| Crystal | Case | Functional | Remark | Electron energy at the peak of the ionization cross section [eV] |
|---|---|---|---|---|
| gaseous Al(OEt)3 | name: triethoxoaluminium | binary-encounter-Bethe (BEB) theory on G0W0 levels//ωB97X-D3(BJ) | not checked against measurements | 78 |
| gaseous TeF3 | name: tellurium trifluoride | binary-encounter-Bethe (BEB) theory on G0W0 levels//ωB97X-D3(BJ) | not checked against measurements | 100 |
| gaseous SiCl(NH2)3 | name: triaminochlorosilane | binary-encounter-Bethe (BEB) theory on G0W0 levels//ωB97X-D3(BJ) | not checked against measurements | 73 |
| gaseous Si(allyl)H3 | name: (allyl)silane | binary-encounter-Bethe (BEB) theory on G0W0 levels//ωB97X-D3(BJ) | not checked against measurements | 68 |